Computed values

Calculations on a vacant Mg site (VMg) in MgO (charge +2, spin 2, about D4h symmetry, nucleus: Mg with 6 O at 2.06 to 2.13 Å, 2.13 Å from the atom with the most spin, mean of 4 alike) with r2SCAN on HSE06 geometries (remark: HSE06, which gave the structure, may spread the hole too far) yield a ²⁵Mg quadrupolar coupling constant C_Q of -1.99 MHz and a Voronoi spin population of the atom of -0.009 electrons.

Calculations on Mg on Ga's site next to a vacancy of Ga in wurtzite GaN in P63mc (charge -1, spin 3/2, about C1 symmetry, nucleus: Mg with 4 N at 2.01 to 2.06 Å, part of the defect, 2.01 Å from the atom with the most spin) with DD-PBE0 on HSE06 geometries yield a ²⁵Mg quadrupolar coupling constant C_Q of 4.63 MHz and a Voronoi spin population of the atom of 0.003 electrons.

With HSE06 hybrid DFT, we obtain for Mg incorporated on the Si sublattice (MgSi) in 4H-SiC (4H polytype, charge -1, spin 1/2, on the quasi-cubic site of Si, about Cs symmetry, nucleus: Mg with 4 C at 2.06 to 2.18 Å, part of the defect, 2.18 Å from the atom with the most spin) a ²⁵Mg quadrupolar coupling constant C_Q of 15.8 MHz, an EFG asymmetry parameter η of 0.09, a Voronoi spin population of the atom of 0.048 electrons, a s-projected spin magnetization within the atom's PAW sphere of -0.003 electrons, a p contribution to the site's PAW-sphere spin magnetisation of 0.015 electrons and a d-orbital spin population in the atom's PAW sphere of 0.006 electrons.

Calculations on the Mg-F pair (MgIn–FO) in bixbyite In2O3 in Ia-3 (charge +1, spin 1/2, on the In site with 6 O at a mean 2.18 Å, about C1 symmetry, nucleus: Mg with 5 O at 2.07 to 2.22 Å and 1 F at 2.14 Å, part of the defect, 2.22 Å from the atom with the most spin) with r2SCAN on HSE06 geometries yield a ²⁵Mg quadrupolar coupling constant C_Q of 6.51 MHz and a Voronoi spin population of the atom of -0.004 electrons.

With r2SCAN on HSE06 geometries, we obtain for the N-Mg pair (NO–MgHf) in m-HfO2 (charge +2, spin 1/2, on the O site with 3 Hf at a mean 2.08 Å, about C1 symmetry, nucleus: Mg with 4 O at 1.93 to 2.02 Å and 1 N at 2.03 Å, part of the defect, 2.03 Å from the atom with the most spin) a ²⁵Mg quadrupolar coupling constant C_Q of 13.6 MHz and a Voronoi spin population of the atom of 0.023 electrons.

Calculations on Mg incorporated on the Si sublattice (MgSi) in β-Si3N4 (charge 0, spin 1, about Cs symmetry, nucleus: Mg with 4 N at 1.91 to 2.02 Å, part of the defect, 1.98 Å from the atom with the most spin) with PBEsol on HSE06 geometries (remark: the sign means little, as η is near 1) yield a ²⁵Mg quadrupolar coupling constant C_Q of -8.63 MHz.

With HSE06 hybrid DFT, we obtain for Mg incorporated on the Sn sublattice (MgSn) in cassiterite (SnO2) (charge 0, spin 1, about C2v symmetry, nucleus: Mg with 6 O at 2.01 to 2.22 Å, part of the defect, 2.22 Å from the atom with the most spin) a ²⁵Mg quadrupolar coupling constant C_Q of 7.45 MHz, an EFG asymmetry parameter η of 0.00, a Voronoi spin population of the atom of -0.008 electrons, a s-projected spin magnetization within the atom's PAW sphere of -0.001 electrons, a p contribution to the site's PAW-sphere spin magnetisation of -0.002 electrons and a d-orbital spin population in the atom's PAW sphere of -0.001 electrons.

Calculations on the vacancy-Mg pair (VO–MgSi) in α-quartz SiO2 in P3221 (charge -1, spin 1/2, about C1 symmetry, nucleus: Mg with 3 O at 1.82 to 1.85 Å, part of the defect, 3.22 Å from the atom with the most spin) with HSE06 hybrid DFT yield a ²⁵Mg quadrupolar coupling constant C_Q of 31.6 MHz, an EFG asymmetry parameter η of 0.07, a Voronoi spin population of the atom of 0.084 electrons, a s-projected spin magnetization within the atom's PAW sphere of 0.001 electrons, a p contribution to the site's PAW-sphere spin magnetisation of 0.003 electrons and a d-orbital spin population in the atom's PAW sphere of 0.002 electrons.

With HSE06 hybrid DFT, we obtain for Mg on Zn's site next to Zn on Ga's site in InGaZnO4 in P2/m (Ga and Zn ordered in rows, charge 0, spin 1/2, about C1 symmetry, nucleus: Mg with 5 O at 1.96 to 2.10 Å, part of the defect, 2.04 Å from the atom with the most spin) a ²⁵Mg quadrupolar coupling constant C_Q of 8.91 MHz, an EFG asymmetry parameter η of 0.37, a Voronoi spin population of the atom of -0.006 electrons, a s-projected spin magnetization within the atom's PAW sphere of -0.001 electrons, a p contribution to the site's PAW-sphere spin magnetisation of -0.002 electrons and a d-orbital spin population in the atom's PAW sphere of -0.001 electrons.

With HSE06 hybrid DFT, we obtain for Mg on Zn's site next to a vacancy of Zn in wurtzite ZnO in P63mc (charge +1, spin 3/2, about Cs symmetry, nucleus: Mg with 4 O at 1.92 to 1.98 Å, part of the defect, 4.74 Å from the atom with the most spin) a ²⁵Mg quadrupolar coupling constant C_Q of -4.50 MHz, an EFG asymmetry parameter η of 0.43 and a Voronoi spin population of the atom of -0.002 electrons.

Calculations on substitutional Mg (MgC) in cubic diamond (C) (charge 0, spin 1, about C3v symmetry, nucleus: Mg with 12 C at 1.83 to 2.56 Å, part of the defect, 1.86 Å from the atom with the most spin) with DD-PBE0 on HSE06 geometries yield a ²⁵Mg quadrupolar coupling constant C_Q of -29.3 MHz and a Voronoi spin population of the atom of 0.126 electrons.

Calculations on Mg on Al's site in wurtzite AlN in P63mc (charge 0, spin 1/2, about C3v symmetry, nucleus: Mg with 4 N at 1.99 to 2.25 Å, part of the defect, 2.25 Å from the atom with the most spin) with PBEsol on HSE06 geometries yield a ²⁵Mg quadrupolar coupling constant C_Q of 17.8 MHz and a Voronoi spin population of the atom of 0.018 electrons.